1. indium aluminum nitride InAlN2 (P3m1), uniaxial strain ε = -0.75% along [0001]: DSH computed smallest direct gap 2.004 eV; vs experiment: Al0.5In0.5N (alloy, wurtzite, P63mc): optical gap 2.56 eV (film, sputtered on sapphire, degenerate n-type 10^20-10^21 cm-3, Burstein-Moss shifted)
2. Ag2HgSSe3Si (Cm): HSE06 computed smallest direct gap 1.190 eV
3. lead telluride PbTe (P6_3/mmc), under biaxial strain of +2.4% in the (11-20) plane: HSE06 computed smallest direct gap 0.656 eV; vs experiment: unstrained PbTe (rocksalt, Fm-3m): smallest direct gap 0.32 eV (300 K)
4. Cl4OW (I4), under biaxial strain of +1% in the (001) plane: r²SCAN+rVV10 computed smallest direct gap 2.272 eV